Calculated properties

LDA run on Au2Pd3Sn2 (C2/m) finished: density of states N(E) averaged over approximately E_F ± 0.4 eV = 0.368 states/eV per atom
GGA-PBEsol run on La6CuAuAl6Si4 (P-62m) finished: density of states N(E) averaged over approximately E_F ± 0.4 eV = 0.475 states/eV per atom, mixing energy relative to La3CuAl3Si2 and La3AuAl3Si2 in the P-62m structure = -1.086 meV atom⁻¹
GGA-PBEsol run on TiAgCuAl (P4mm) finished: density of states N(E) averaged over approximately E_F ± 0.4 eV = 0.682 states/eV per atom
optB88-vdW run on Mn11Si5 (Pm-3m) (remark: doubtful) finished: density of states N(E) averaged over approximately E_F ± 0.4 eV = 1.025 states/eV per atom, spin polarization P close to the Fermi level = 54.58 %, maximum atom-resolved spin moment = 2.199 Bohr magnetons